DFT results

HSE06 predicts that rhombohedral NaHF₂ (space group R3̄m) has a magnetization M of 0.00 μ_B/atom.
HSE06 gives orthorhombic CsAuTe (space group Pmma) a magnetization M of 0.00 μ_B/atom.
r²SCAN+rVV10 predicts that tetragonal LiCrVF₆ (space group P4₂nm) (remark: the magnetic order is undecided) has a magnetization M of 0.67 μ_B/atom.
r²SCAN+U gives rhombohedral Co₃Al₃Cr₂O₁₂ (space group R3̄) a magnetization M of 0.00 μ_B/atom.